DFT results

crystal; symmetry; theory; result
defect-spinel Al₂S₃; -; r2SCAN; "⟨q_Bader⟩(Al) 2.36 e; ⟨q_Bader⟩(S) -1.58 e"
monoclinic NiSbTe₃; C2/m, #12; r²SCAN+rVV10; "⟨q_Bader⟩(Ni) 0.10 e; ⟨q_Bader⟩(Sb) 0.34 e; ⟨q_Bader⟩(Te) -0.15 e"
orthorhombic NaGd₂CuS₄; Cmcm, #63; r2SCAN; "⟨q_Bader⟩(Na) 0.89 e; ⟨q_Bader⟩(Gd) 1.90 e; ⟨q_Bader⟩(Cu) 0.43 e; ⟨q_Bader⟩(S) -1.28 e"
Heusler LiAg₂Sn; -; r2SCAN; "⟨q_Bader⟩(Li) 0.87 e; ⟨q_Bader⟩(Ag) -0.42 e; ⟨q_Bader⟩(Sn) -0.03 e"
monoclinic K₂Y₂PaSe₆; C2/m, #12; r²SCAN+rVV10; "⟨q_Bader⟩(K) 0.82 e; ⟨q_Bader⟩(Y) 1.97 e; ⟨q_Bader⟩(Pa) 2.11 e; ⟨q_Bader⟩(Se) -1.28 e"
orthorhombic V₁₂Fe₃Ni; Pmmm, #47; r2SCAN; "⟨q_Bader⟩(V) 0.49 e; ⟨q_Bader⟩(Fe) -1.47 e; ⟨q_Bader⟩(Ni) -1.54 e"
triclinic KSbH₂Br₈; P1̄, #2; r²SCAN+rVV10; "⟨q_Bader⟩(K) 0.87 e; ⟨q_Bader⟩(Sb) 1.83 e; ⟨q_Bader⟩(H) 0.21 e; ⟨q_Bader⟩(Br) -0.39 e"
tetragonal Sr₂Eu₂Bi₂O; I4/mmm, #139; r²SCAN+rVV10; "⟨q_Bader⟩(Sr) 1.40 e; ⟨q_Bader⟩(Eu) 1.28 e; ⟨q_Bader⟩(Bi) -1.93 e; ⟨q_Bader⟩(O) -1.48 e"